With DFT (r2SCAN), we obtain for a solute W atom at the [1-10] symmetric tilt CSL boundary Σ19(331) in FCC Cu (substituting for Cu 1.8 Å from the boundary plane, one solute atom per 1.11 nm²) (remark: this method missed its lab check) a dopant or impurity segregation energy, bulk Cu substitutional site as zero (negative if trapped) of 0.02 eV.